Calculated properties

Compound, Symmetry, Theory, Formation energy from the elements [eV/atom]
In₄Te₅S, Cm, PBEsol, -0.29